Computed values

Formula	Space group	Method	Sizes of the largest moments within atomic spheres (Yb) [μB]
YbBi2O4	P21/m	HSE06	0.81